formula; case; method; remark; energy relative to the polar o-phase (Pca2_1) [meV per formula unit]
Pbcn-phase Hf0.75Zr0.25O2 with La substituting 6.25% of the cations, compensated by O vacancies at 1.56% of O sites; unstressed, disorder represented by a single Hf23Zr7La2O63 quasirandom cell; r²SCAN+rVV10; not checked against measurements; 87.0
tetragonal polymorph of HfO2 (P42/nmc) with 3.12% of its cation sites taken by Ba and 6.25% by Ta; unstressed, disorder represented by a single Hf29Ta2BaO64 quasirandom cell; DFT-PBEsol; "the same calculation in r2SCAN+rVV10 missed its lab check; the tetragonal cell is distorted, and is tetragonal only on average"; 42.5
antipolar orthorhombic (Pbca) ZrO2 with Tb on 18.8% of the cation sites and compensating vacancies on 4.69% of the O sites; stress-free, one quasi-random Zr26Tb6O61 cell; HSE06 on r²SCAN+rVV10 geometries; "not checked against measurements; the polar phase is strongly distorted; a more distorted form of the stress-free polar phase is lower; the antipolar phase is strongly distorted; a more distorted form of the stress-free antipolar phase is lower"; -10.1
antipolar Pbca phase of Hf0.25Zr0.75O2 with Sr substituted on 6.25% of the cation sites and 3.12% of the O sites vacant for charge compensation; unstressed, disorder represented by a single Zr23Hf7Sr2O62 quasirandom cell; HSE06 on r²SCAN+rVV10 geometries; not checked against measurements; -15.5
antipolar Pbca phase of ZrO2 with Na substituted on 6.25% of the cation sites and 4.69% of the O sites vacant for charge compensation; unstressed, disorder represented by a single Zr30Na2O61 quasirandom cell; DFT-PBEsol; not checked against measurements; -21.5
antipolar orthorhombic (Pbca) HfO2 co-doped with 12.5 cat.% Sc and 6.25 cat.% W; unstressed, disorder represented by a single Hf26Sc4W2O64 quasirandom cell; DFT (r2SCAN); not checked against measurements; -7.4
Si-doped t-Hf0.5Zr0.5O2 (P42/nmc) with 3.12% cation substitution and 3.12% of O sites vacant, the vacancies left uncompensated; unstressed, disorder represented by a single Zr16Hf15SiO62 quasirandom cell; r²SCAN+rVV10; this method missed its lab check; 18.3
ZrO2 with the monoclinic P21/c structure and dual cation substitution by Zn (3.12%) and W (3.12%); unstressed, disorder represented by a single Zr30ZnWO64 quasirandom cell; HSE06 on r²SCAN+rVV10 geometries; not checked against measurements; -57.2